Computed values

Co2Si in Fm-3m / DFT (LDA) / magnetization M: 0.14 μB per atom
niobium(IV) selenide, freestanding sheet / DFT (PBE) / lattice constant a: 3.475 angstrom / mean nearest-neighbour distance: 2.616 angstrom / thickness between the outermost atoms: 3.357 angstrom
In3AlN4 in Pm / DFT (PBEsol) / atomic volume: 14.0 Å³/atom
monoclinic barium bismuth oxide in C2/m, +2.4% equibiaxial strain in (010), other strain components zero / DFT (r2SCAN) / mean nearest-neighbour distance: 2.300 angstrom / smallest first-neighbour distance of oxygen: 2.154 angstrom / maximum distance from O to its first-shell neighbors: 2.365 angstrom
GeSi₇C₈ in P3m1, -1.5% strain applied along the [0001] axis / GFN1-xTB (tight binding) / average electron effective mass: 0.55 m0
VNb2CN2 in P-3m1 / DFT (PBE) / bulk resistivity × MFP, directional mean: 6.884 10⁻¹⁶ Ω m² / in-plane ρ0 × λ (⊥ c): 6.671 10⁻¹⁶ Ω m² / c-axis resistivity–mean free path product: 7.353 10⁻¹⁶ Ω m²
Cd₂Sn₂Se₃S in I4/mmm, at p = 1 GPa / PET-OMAD-S (machine-learned potential) / atomic volume: 23.2 Å³/atom
Hf₂ZrS₆ in C2/m, -0.5% isotropic strain within the (001) plane / PBE+D3(BJ) / hole conductivity effective mass (directional harmonic mean): 0.638 m0 / strain energy Es: 0.638 meV atom⁻¹ / average of the two in-plane principal stresses (tension taken as positive): -0.853 GPa
ZnTe in R3m / DFT (PBE) / total energy per atom referenced to the wurtzite (B4) structure: -4.43 meV atom⁻¹
VCoNiSi₃ in R3m, +1.2% strain applied along the [0001] axis / DFT (r2SCAN) / lattice constant a: 3.771 angstrom / unit cell dimension c: 38.08 angstrom / crystallographic density Dx: 5.372 g/cc / mean nearest-neighbour distance: 2.319 angstrom / smallest first-neighbour distance of vanadium: 2.308 angstrom / maximum distance from V to its first-shell neighbors: 2.694 angstrom
PbSrTi₂O₆ in Fm-3m, -1% strain applied along the [001] axis / DFT (r2SCAN) / atomic volume: 12.1 Å³/atom
Pt₃NiGeSi₃ in Pm / RPBE (remark: doubtful: it includes the strain energy of another functional's geometry) / E_f: -0.49 eV per atom
HgMgS₂ in P3m1 / DFT (LDA) / atomic volume: 23.3 Å³/atom
Sn₃Ge₃Si₄ in Imm2 / DFT (r2SCAN) / electronic density of states near the Fermi level (within about 0.2 eV): 0.051 states/eV per atom
HfRuMoN₃ in I4mm, in the HfTiMoN₃ lattice / DFT (PBEsol) (remark: doubtful) / electronic density of states near the Fermi level (within about 0.2 eV): 0.804 states/eV per atom
MgPb in Pmma, +3% isotropic strain within the (001) plane / EAM (force field) (remark: doubtful: it relaxed to a cell whose proportions differ from the given one's by over 8%) / strain energy Es: 8.057 meV atom⁻¹ / average of the two in-plane principal stresses (tension taken as positive): 1.605 GPa
CdSn₂O₃ in C2/m / HSEsol / calculated band gap Eg: 1.79 eV
PbZrO₂Se in P4mm, +2% equibiaxial strain in (100), other strain components zero / DFT (PBE) / hole conductivity effective mass (directional harmonic mean): 0.671 m0 / strain energy Es: 9.038 meV atom⁻¹ / average of the two in-plane principal stresses (tension taken as positive): 3.545 GPa
WMoN₂ in R3 / MACE-MPA-0 (machine-learned potential) (remark: without LO-TO splitting) / maximum zone-center phonon frequency (no LO-TO splitting): 619 1/cm
SrLaFe₂O₆ in P4/mmm, +2% strain applied along the [001] axis / DFT (PBEsol) / magnetization M: 0.63 μB per atom
NaNbN₂ in R-3m / DFT (LDA) (remark: doubtful: it includes the strain energy of another functional's geometry) / E_f: -1.12 eV per atom
MgCdHF₃ in Cmcm, +1.5% isotropic strain within the (001) plane / GLLB-SC / average electron effective mass: 1.25 m0
MoW3S8 in Imm2, +1.6% biaxial strain in the (001) plane, other dimensions held / PBE+D3(BJ) / hole conductivity effective mass (directional harmonic mean): 0.687 m0 / strain energy Es: 4.047 meV atom⁻¹ / average of the two in-plane principal stresses (tension taken as positive): 2.409 GPa
Ni3Ag2CuSn2 in Pm, +1.5% biaxial strain in the (010) plane / DFT (PBEsol) / electronic density of states near the Fermi level (within about 0.2 eV): 0.485 states/eV per atom / strain energy Es: 3.575 meV atom⁻¹ / average of the two in-plane principal stresses (tension taken as positive): 2.698 GPa
Sr₂HfSnO₆ in P4/mmm, at p = 4.5 GPa / DFT (PBE) / atomic volume: 13.7 Å³/atom
BaS in P63/mmc, +0.8% uniaxial strain along [1-100] / WC / calculated smallest direct gap: 2.271 eV [experimental value: unstrained BaS (NaCl type, Fm-3m): smallest direct gap = 3.94 eV (single crystal, 2 K, direct gap at X point)]
CaIn₂ in P6₃/mmc, +1.5% isotropic strain within the (10-10) plane / DFT (PBEsol) / electronic density of states near the Fermi level (within about 0.2 eV): 0.172 states/eV per atom / strain energy Es: 2.951 meV atom⁻¹ / average of the two in-plane principal stresses (tension taken as positive): 1.192 GPa
InAlAs2 in F-43m / DFT (PBEsol) / average electron effective mass: 0.04 m0
Zn₃As₂O₈ in C2/c / MACE-MPA-0 (machine-learned potential) / wavenumber of the lowest-lying optical phonon at the Brillouin zone centre (negative if imaginary): 32.92 1/cm
trilithium bismuthide in P6₃/mmc, -2.4% strain along the [0001] axis, no transverse cell relaxation / DFT (PBE) (remark: without LO-TO splitting) / maximum zone-center phonon frequency (no LO-TO splitting): 424 1/cm
Zn₂AgBiO₄ in Pmc2₁ / MACE-MPA-0 (machine-learned potential) / wavenumber of the lowest-lying optical phonon at the Brillouin zone centre (negative if imaginary): 18.32 1/cm
Ge₃TiO₈ in P2/m / r2SCAN+rVV10 / calculated smallest direct gap: 1.823 eV